Simulation summary

ordered LiAl0.5Ga0.5Te2 in I-4, no. 82 by GGA-PBEsol => static dielectric constant 9.2